Calculations on Cs4HgP2 (R-3m) with DFT (r2SCAN) yield a calculated minimum direct band gap of 1.33 eV.

Calculations on SrTm2UO7 (No. 63) (temperature: 300) with Boltzmann equation in r2SCAN yield an avg. lattice thermal conductivity (LTC) at 300 K with the r2SCAN meta-GGA of 2.52 W/(m K), a worst-direction phonon thermal conductivity kph at 300 K (Boltzmann transport, r2SCAN) of 2.33 W/(m K), a highest-to-lowest directional ratio of lattice thermal conductivity κl at 300 K obtained by solving the BTE with r2SCAN force constants of 1.15, an average frequency-normalised phonon broadening at 300 K at the r2SCAN level of 4.1 % and a wave-like tunneling fraction of the lattice thermal conductivity at 300 K from the Boltzmann transport equation with r2SCAN of 19 %.

Calculations on LaAlSnS4 (No. 4) with DFT (r2SCAN) yield a ρ_calc of 3.73 g/cm3, a signed distance to the hull of all other phases (positive above) of 47 meV per atom and a cohesive energy of the solid of 4.70 eV/atom.

With rev-vdW-DF2, we obtain for alpha-SnSe a calculated minimum direct band gap of 0.72 eV. In the lab, it shows a smallest direct gap of 1.3 eV (bulk).

With r2SCAN+rVV10, we obtain for NaPbP (No. 186) a formation energy of -0.3 eV/atom.

With DFT (r2SCAN), we obtain for Mg4ScPS4 (No. 6) a formation energy of -1.6 eV/atom.

With r2SCAN+rVV10, we obtain for LiVMoO6 (No. 146) a magnetic moment of 0.0 Bohr magnetons per atom.

Calculations on TaNbB4 (No. 63) with DFT (r2SCAN) yield a magnetic moment of 0.0 Bohr magnetons per atom.